According to r²SCAN, an O atom (bonded to 1 In, 1 Ga and 1 Zn; 2.93 Å from the defect) at interstitial H (charge -1; as H on metal; nearest metals Ga at 1.7 Å, Zn at 1.8 Å, Ga at 2.9 Å, Zn at 2.9 Å and Ga at 3.2 Å) in amorphous form of InGaZnO4 (remark: such values missed their lab check; a learned potential made the glass; usually not the lowest form at this charge) has a ¹⁷O QCC (C_Q) of 5.82 MHz and an EFG asymmetry parameter η of 0.53.